{"compound": "Hf2Ti2NbN5", "space_group": "No. 160", "system": "Zr_{Hf} center (site 1 of 2), 25% Zr", "method": "r2SCAN+SOC", "DOS within ~0.4 eV of EF [states/eV per atom]": 0.370}
{"compound": "(001)-oriented Ni3Sn2 surface", "space_group": "No. 62", "system": "16.4 Å film", "method": "PET-OMat-S (machine-learned potential)", "γ_surf [J/m2]": 1.18}
{"compound": "Cs4SnPb3Br12", "space_group": "No. 229", "method": "PET-OMat-S+D3(BJ) (machine-learned potential)", "GH [GPa]": 8.48, "VRH-averaged elastic modulus E [GPa]": 22.40, "frequency of the highest optical mode at Γ in the computed cell [cm⁻¹]": 166.5, "isotropic Poisson ratio (VRH)": 0.321, "longitudinal sound speed in the polycrystalline material [km s⁻¹]": 2.673, "polycrystalline shear wave velocity [km s⁻¹]": 1.372}
{"compound": "MgZrN2", "space_group": "No. 166", "method": "PET-OMat-S (machine-learned potential)", "formation energy [eV atom⁻¹]": -1.44}